Calculated properties

orthorhombic Y15ZrSi16 (space group Cmm2) was studied in r²SCAN, where its mass per unit volume equals 4.54 g/cm^3, its signed distance to the hull of all other phases (positive above) equals 12 meV atom⁻¹, its energy of cohesion equals 5.34 eV per atom and its N(EF) equals 0.43 per eV per atom. monoclinic KLiSi2O5 (space group P21) was studied in r2SCAN+rVV10, where its mass per unit volume equals 2.63 g/cm^3, its signed distance to the hull of all other phases (positive above) equals -9 meV atom⁻¹ and its energy of cohesion equals 5.77 eV per atom. LaNi4Ga6 (space group P-6m2) was studied in r²SCAN, where its mass per unit volume equals 7.97 g/cm^3, its signed distance to the hull of all other phases (positive above) equals 51 meV atom⁻¹, its energy of cohesion equals 4.08 eV per atom and its N(EF) equals 0.49 per eV per atom. cubic Sn3GeTe4 (space group Pm-3m) was studied in r2SCAN+rVV10, where its mass per unit volume equals 6.42 g/cm^3, its signed distance to the hull of all other phases (positive above) equals 35 meV atom⁻¹, its energy of cohesion equals 3.25 eV per atom and its N(EF) equals 0.02 per eV per atom. Fe4CoGe2 (space group R-3m) was studied in r²SCAN, where its mass per unit volume equals 8.37 g/cm^3, its signed distance to the hull of all other phases (positive above) equals 100 meV atom⁻¹, its energy of cohesion equals 4.45 eV per atom and its N(EF) equals 0.53 per eV per atom. Within optB86b-vdW, PaNBr (space group R-3m) is found to have a mass per unit volume of 8.19 g/cm^3 and a signed distance to the hull of all other phases (positive above) of -154 meV atom⁻¹. Mg2CdO3 (space group P-3m1) was studied in r²SCAN, where its mass per unit volume equals 5.51 g/cm^3, its signed distance to the hull of all other phases (positive above) equals 56 meV atom⁻¹ and its energy of cohesion equals 4.52 eV per atom. Within r²SCAN, orthorhombic Ir3Sn4 (space group Pnma) is found to have a mass per unit volume of 12.68 g/cm^3, a signed distance to the hull of all other phases (positive above) of 112 meV atom⁻¹, an energy of cohesion of 5.08 eV per atom and a N(EF) of 0.14 per eV per atom.